Computed values

[r2SCAN+rVV10] hydroxylated alpha-phase Al2O3 (0001) with 15.3 × 10¹⁴ bridging OH groups per cm², surface O atom (bonded to H and 2 Al, and to Ge of the adsorbate; donating 2 H bonds to O; 0.1 Å above the adsorbate-free surface's top heavy atom) beside intact adsorbed GeCl2, coverage 0.73 per nm²: bond length O-H = 0.99 Å, shortest bond length O-Al = 1.91 Å, longest bond length O-Al = 2.16 Å, bond length O-Ge (to the adsorbate) = 2.05 Å, shortest hydrogen-bond length from H to its acceptor (donated to O) = 1.98 Å
[DFT-r2SCAN] monoclinic HfO2 [P21/c], F on O's site next to N on O's site, charge 0, on the O site with 3 Hf at 2.04 to 2.14 Å and the O site with 4 Hf at 2.14 to 2.25 Å, atom: F with 3 Hf at 2.11 to 2.31 Å, 3 O at 2.53 to 2.71 Å and 1 N at 2.54 Å, part of the defect: Bader charge of F (ground state) = -0.79 e
[r2SCAN molecular dynamics] AlN [P63mc], recoiling Al atom, wurtzite structure, bonded to 4 N, 192-atom cell at 0 K, kicked about 3° off [11-20], 33° from pointing at a bonded neighbour, on a line that passes 0.2 Å from the Al atom 3.1 Å ahead, one trajectory after a recoil of 61.6 eV: potential energy over the perfect crystal's (at 3.22 fs) = 6.49 eV, potential energy over the perfect crystal's (at 4.87 fs) = 13.13 eV, potential energy over the perfect crystal's (at 7.24 fs) = 15.35 eV, potential energy over the perfect crystal's (at 10.62 fs) = 23.99 eV, potential energy over the perfect crystal's (at 16.82 fs) = 26.06 eV, potential energy over the perfect crystal's (at 24.48 fs) = 28.03 eV
[HSE06-D3(BJ)//r2SCAN+rVV10 with a ωB97M-V cluster correction] H-terminated Si(110) except at the reaction site, reaction Br* + H* → HBr(g) (recombinative desorption) at two bonded surface atoms (Ge-Br and Ge-H), 1.25 nm² cell (remark: not checked against measurements): reaction energy (to the separated products) = 2.44 eV, reaction energy (to the adsorbed products, before desorption) = 2.05 eV, desorption energy of the gaseous product = 0.39 eV
[HSE06 (relaxed in HSE06)] self-trapped holes (peroxide, charge state +2) in amorphous Ga-Zn-O (Ga:Zn = 1:1), on atoms within a few Å of an O site at the top of the valence band, originally bonded to Ga at 1.81 Å, Zn at 1.88 Å, Zn at 1.96 Å (remark: a learned potential made the glass; not checked against measurements, and a related check on crystals missed; one site in one model; includes a lasting rearrangement of the glass): transition level below conduction band (+2/0) = 2.31 eV, transition level below conduction band (+2/+1) = 1.64 eV, transition level above valence band (+2/0) = 0.88 eV, transition level above valence band (+2/+1) = 1.55 eV
[PBE0-D3(BJ)] gas-phase reaction Al(Me-amd)Cl2 → Al(CH3)Cl2 + CH3NCNCH3, Me-amd: N,N'-dimethylacetamidinate (remark: a bond opens before this saddle, over an unknown barrier): magnitude of the transition state's imaginary frequency = 407 cm-1, C-C distance in the transition state (breaking bond) = 2.106 Å, Al-N distance in the transition state (breaking bond) = 1.842 Å, Al-C distance in the transition state (forming bond) = 2.063 Å
[PBEsol + Boltzmann transport] CsCl-type CuBe (remark: the same calculation in r2SCAN missed its lab check): phonon-limited resistivity at 295 K = 3.99 μΩ cm, phonon-limited resistivity at 373 K = 5.36 μΩ cm, phonon-limited resistivity at 673 K = 10.4 μΩ cm
[r2SCAN+rVV10 with HSE06 band edges] 2H-WS2 [P63/mmc], La on W's site (remark: the carriers may be the host's own; not converged with the cell's size; less sure for a partly filled d or f shell; this method missed its lab check): transition level above valence band (0/-1) = 0.41 eV, transition level below conduction band (0/-1) = 1.17 eV, transition level above valence band (-1/-2) = 0.77 eV, transition level below conduction band (-1/-2) = 0.81 eV